First-principles data

Task: estimate the vdW-DF result for ZrClI₃ (space group #186).
Answer: volume 48.4 Å^3/atom